{"formula": "Ir(111), with a quarter layer of O in fcc hollows (2×2)", "case": "C atom (bonded to 3 H and C) of intact adsorbed EtSH, coverage 0.98 per nm²", "xc": "r2SCAN ΔSCF on r2SCAN+rVV10 geometries", "remark": "its lab check passed, but had no case like this; the hole is probably overscreened in this small cell", "C 1s binding energy (referenced to the Fermi level, calibrated to one measured line) [eV]": 285.18}